Computed values

Formula & Space group & Theory & Volume per atom [Å^3/atom] \\
\hline
YbGa₇Al₇SiAs₁₆ & C2, monoclinic & HSE & 23.5 \\